Simulation summary

We ran r2SCAN+rVV10 on rock salt-type GaN:Ca,Ta (8.33% Ca, 4.17% Ta, relative to all cations) (no applied stress, one SQS realization with cell contents Ga$_{42}$Ca$_4$Ta$_2$N$_{48}$) (remark: this method missed its lab check) and found that its energy relative to the wurtzite phase is 680.1 meV per formula unit.